{"compound": "TiO2 (rutile)", "system": "pseudomorphic (101) film on MoO2, P1 symmetry, referred to the ideal rutile axes", "method": "DFT (PBEsol)", "remark": "not checked against measurements", "lattice constant a [Å]": 4.646, "lattice constant b [Å]": 4.846, "lattice constant c [Å]": 2.913, "volume per formula unit [Å³]": 32.76, "largest deviation of a cell angle from 90° [degrees]": 2.3}
{"compound": "polar orthorhombic (Pca21) ZrO2 with N on 3.12% of the anion sites and F on 3.12% of the anion sites", "system": "stress-free, Zr32O60N2F2 cell", "method": "DFT (r2SCAN)", "remark": "not checked against measurements", "lattice constant a [Å]": 5.287, "lattice constant b [Å]": 5.080, "lattice constant c [Å]": 5.113}